compound & case & functional & remark & intrinsic coercive field from the path's steepest slope (forward) [MV/cm] & intrinsic coercive field from the path's steepest slope (backward) [MV/cm] \\
\hline
Pca2₁ Hf0.5Zr0.5O2 with Zn on 3.12% and W on 3.12% of the cation sites & mechanically free, single SQS configuration Hf15Zr15ZnWO64, uniform polarization flip, spacer layers turn polar and polar layers turn into spacers & DFT-r2SCAN & the same calculation in r2SCAN+rVV10 missed its lab check; another path to the same state is lower; real films switch at far lower fields & 12.1 & 9.7 \\
polar orthorhombic HfO2 whose cation sites are 3.12% La and 3.12% Y, with 1.56% of the O sites vacant to compensate & σ = 0, Hf30LaYO63 SQS (one configuration), homogeneous P reversal through Pbcm, O anions traversing the metal planes & DFT-r2SCAN & the same calculation in r2SCAN+rVV10 missed its lab check; real films switch at far lower fields & 18.8 & 18.7 \\
Fe-doped wurtzite AlN with Fe on 16.7% of cation sites & zero stress, single Al40Fe8N48 SQS, homogeneous polarization switching via the nonpolar h-BN-like phase & DFT-r2SCAN & the same calculation in r2SCAN+rVV10 missed its lab check; an electronic state is unsure; real films switch at far lower fields & 30.2 & 30.0 \\
wurtzite Al0.67Sc0.33N co-doped with Zn (8.33% of cation sites) and Si (8.33% of cation sites) & zero stress, single Al24Sc16Si4Zn4N48 SQS, homogeneous polarization switching via the nonpolar h-BN-like phase & DFT-r2SCAN & the same calculation in r2SCAN+rVV10 missed its lab check; real films switch at far lower fields & 14.9 & 14.6 \\
polar orthorhombic (Pca21) ZrO2 with Ti on 12.5% of the cation sites & (111) film at -2% biaxial strain, one quasi-random Zr28Ti4O64 cell, uniform polarization reversal through the tetragonal structure & DFT (LDA) & the same calculation in r2SCAN+rVV10 missed its lab check; the tetragonal structure is distorted; real films switch at far lower fields & 12.2 & 11.2 \\
nitrogen-doped polar orthorhombic ZrO2 (space group Pca2_1), N on 3.12% of anion sites, compensating V_O on 1.56% of O sites & (111) film, in-plane strain +2% (biaxial), Zr32O61N2 cell, uniform P → −P via Pbcm, O ions crossing cation planes & DFT-r2SCAN & the same calculation in r2SCAN+rVV10 missed its lab check; real films switch at far lower fields & 16.1 & 14.9 \\
wurtzite AlN co-doped with Ga (8.33% of cation sites) and La (8.33% of cation sites) & zero stress, single Al40Ga4La4N48 SQS, homogeneous polarization switching via the nonpolar h-BN-like phase & r2SCAN+rVV10 & this method missed its lab check; real films switch at far lower fields & 34.3 & 33.5 \\
wurtzite AlN with Ca on 8.33% of the cation sites and Zr on 8.33% of the cation sites & (0001) film at 0% biaxial strain, one quasi-random Al40Ca4Zr4N48 cell, uniform polarization reversal through the layered hexagonal structure & DFT-PBEsol & the same calculation in r2SCAN+rVV10 missed its lab check; real films switch at far lower fields & 28.1 & 26.6 \\
Ga-doped polar orthorhombic ZrO2 (Pca2₁) with Ga on 6.25% of cation sites and charge-compensating vacancies on 1.56% of O sites & (001) film with εxx = εyy = 0% in the film plane, one Zr30Ga2O63 SQS supercell, homogeneous reversal via space group Pbcm, O atoms traversing the cation planes & r2SCAN+rVV10 & this method missed its lab check; real films switch at far lower fields & 15.0 & 12.5 \\
wurtzite GaN co-doped with Be (25% of cation sites) and Si (25% of cation sites) & zero stress, single Ga24Be12Si12N48 SQS, homogeneous polarization switching via the nonpolar h-BN-like phase & r2SCAN+rVV10 & this method missed its lab check; real films switch at far lower fields & 42.5 & 43.3 \\
P6_3mc ZnS & stress-free, uniform polarization reversal through the layered hexagonal structure & DFT-PBEsol & the same calculation in r2SCAN+rVV10 missed its lab check; real films switch at far lower fields & 38.4 & 39.0 \\
polar orthorhombic (Pca21) Hf0.5Zr0.5O2 with Ge on 6.25% of the cation sites and Ce on 6.25% of the cation sites & stress-free, one quasi-random Hf14Zr14Ge2Ce2O64 cell, uniform polarization reversal with oxygen crossing the cation planes, through Pbcm & DFT-r2SCAN & the same calculation in r2SCAN+rVV10 missed its lab check; real films switch at far lower fields & 19.3 & 17.9 \\
wurtzite AlN co-doped with Ca (16.7% of cation sites) and Sn (16.7% of cation sites) & zero stress, single Al32Ca8Sn8N48 SQS, homogeneous polarization switching via the nonpolar h-BN-like phase & DFT-r2SCAN & the same calculation in r2SCAN+rVV10 missed its lab check; real films switch at far lower fields & 31.0 & 28.7 \\
polar orthorhombic (Pca21) Hf0.5Zr0.5O2 with Al on 6.25% of the cation sites, Ti on 3.12% of the cation sites and compensating vacancies on 1.56% of the O sites & stress-free, one quasi-random Zr15Hf14Al2TiO63 cell, uniform polarization reversal with the polar and spacer layers swapping roles & r2SCAN+rVV10 & this method missed its lab check; real films switch at far lower fields & 7.3 & 5.9 \\
wurtzite GaN co-doped with Be (25% of cation sites) and Zr (25% of cation sites) & zero stress, single Ga24Be12Zr12N48 SQS, homogeneous polarization switching via the nonpolar h-BN-like phase & DFT-PBEsol & the same calculation in r2SCAN+rVV10 missed its lab check; real films switch at far lower fields & 22.0 & 18.8 \\
polar orthorhombic (Pca21) Hf0.5Zr0.5O2 & 0% biaxially strained (101) film, disorder represented by a single Hf16Zr16O64 SQS, concerted polarization flip along the tetragonal pathway & DFT-PBEsol & the same calculation in r2SCAN+rVV10 missed its lab check; real films switch at far lower fields & 14.6 & 14.6 \\
In-doped wurtzite GaN with In on 16.7% of cation sites & uniform switching path through layered-hexagonal, (0001) film, ε_biax = +1%, one quasirandom Ga40In8N48 cell & DFT (LDA) & the same calculation in r2SCAN+rVV10 missed its lab check; real films switch at far lower fields & 41.0 & 40.9 \\
Nd-doped polar orthorhombic HfO2 (Pca2₁) with Nd on 6.25% of cation sites and charge-compensating vacancies on 1.56% of O sites & biaxially strained (-2%) (111) film, single Hf30Nd2O63 SQS, coherent polarization reversal by exchange of the polar and nonpolar spacer layers & DFT-r2SCAN & the same calculation in r2SCAN+rVV10 missed its lab check; real films switch at far lower fields & 8.5 & 9.0 \\
La-doped polar orthorhombic HfO2 (Pca2₁) with La on 6.25% of cation sites and charge-compensating vacancies on 1.56% of O sites & (001) film with εxx = εyy = +1% in the film plane, one Hf30La2O63 SQS supercell, homogeneous reversal via space group Pbcm, O atoms traversing the cation planes & r2SCAN+rVV10 & this method missed its lab check; real films switch at far lower fields & 17.3 & 17.1 \\
wurtzite AlN with B on 4.17% of the cation sites and Gd on 4.17% of the cation sites & stress-free, one quasi-random Al44B2Gd2N48 cell, uniform polarization reversal through the layered hexagonal structure & r2SCAN+rVV10 & this method missed its lab check; real films switch at far lower fields & 33.3 & 35.0 \\
polar orthorhombic (Pca21) HfO2 with Ag on 6.25% of the cation sites and compensating vacancies on 4.69% of the O sites & stress-free, one quasi-random Hf30Ag2O61 cell, uniform polarization reversal through the tetragonal structure & r2SCAN+rVV10 & this method missed its lab check; the tetragonal structure is no minimum here, so the path may pass by others; real films switch at far lower fields & 10.6 & 6.2 \\
wz-Al0.75Sc0.25N with Si and compensating vacancies on 6.25% and 2.08% of the cation lattice sites, respectively & uniform switching path through layered-hexagonal, (0001) film, ε_biax = -1%, one quasirandom Al32Sc12Si3N48 cell & DFT-r2SCAN & the same calculation in r2SCAN+rVV10 missed its lab check; real films switch at far lower fields & 30.7 & 32.5 \\
polar Pca2₁ phase of HfO2 with 6.25 cat.% Sc and H on 3.12% of anion sites & σ = 0, Hf30Sc2O62H2 SQS (one configuration), homogeneous P reversal through Pbcm, O anions traversing the metal planes & DFT-PBEsol & the same calculation in r2SCAN+rVV10 missed its lab check; real films switch at far lower fields & 17.2 & 17.2 \\
Ga-doped polar orthorhombic Hf0.75Zr0.25O2 (Pca2₁) with Ga on 6.25% of cation sites and charge-compensating vacancies on 1.56% of O sites & σ = 0, Hf23Zr7Ga2O63 SQS (one configuration), homogeneous P reversal through Pbcm, O anions traversing the metal planes & DFT (LDA) & the same calculation in r2SCAN+rVV10 missed its lab check; real films switch at far lower fields & 17.4 & 16.7 \\
Pca2₁ HfO2 with Mg on 6.25% and Ta on 12.5% of the cation sites & σ = 0, Hf26Ta4Mg2O64 SQS (one configuration), homogeneous P reversal through Pbcm, O anions traversing the metal planes & r2SCAN+rVV10 & this method missed its lab check; real films switch at far lower fields & 17.2 & 18.3 \\
polar orthorhombic (Pca21) ZrO2 & (011) film, -1% biaxial strain, homogeneous switching with exchange of the polar and spacer layers & DFT (LDA) & the same calculation in r2SCAN+rVV10 missed its lab check; real films switch at far lower fields & 10.1 & 10.1 \\
polar Pca2₁ phase of ZrO2 with 6.25 cat.% Sc and H on 3.12% of anion sites & σ = 0, Zr30Sc2O62H2 SQS (one configuration), homogeneous P reversal through Pbcm, O anions traversing the metal planes & DFT-PBEsol & the same calculation in r2SCAN+rVV10 missed its lab check; real films switch at far lower fields & 13.8 & 13.9 \\
vacancy-compensated HfO2:Y (space group Pca21, 6.25 at.% Y on a cation basis, 1.56% of O sites empty, dopants filling neighboring cation planes ⊥ c in turn) & uniform switching with interconversion of polar and spacer layers, Hf30Y2O63 supercell, no external stress & r2SCAN+rVV10 & this method missed its lab check; another path to the same state is lower; real films switch at far lower fields & 16.9 & 16.1 \\
polar orthorhombic (Pca21) Hf0.5Zr0.5O2 with Sc on 12.5% of the cation sites and Mo on 6.25% of the cation sites & stress-free, one quasi-random Hf13Zr13Sc4Mo2O64 cell, uniform polarization reversal through the tetragonal structure & DFT-r2SCAN & the same calculation in r2SCAN+rVV10 missed its lab check; real films switch at far lower fields & 9.4 & 8.0 \\
Pca2₁ ZrO2 with Y on 9.38% and V on 9.38% of the cation sites & zero stress, single Zr26Y3V3O64 SQS, homogeneous polarization switching via the tetragonal phase & DFT-r2SCAN & the same calculation in r2SCAN+rVV10 missed its lab check; the polar phase is strongly distorted; real films switch at far lower fields & 13.1 & 12.8 \\
wurtzite AlN co-doped with Mg (25% of cation sites) and V (12.5% of cation sites) & zero stress, single Al30Mg12V6N48 SQS, homogeneous polarization switching via the nonpolar h-BN-like phase & DFT (LDA) & the same calculation in r2SCAN+rVV10 missed its lab check; real films switch at far lower fields & 11.7 & 11.8 \\
Mg-doped wurtzite ZnS with Mg on 4.17% of cation sites & zero stress, single Zn46Mg2S48 SQS, homogeneous polarization switching via the nonpolar h-BN-like phase & DFT-PBEsol & the same calculation in r2SCAN+rVV10 missed its lab check; real films switch at far lower fields & 37.6 & 37.1 \\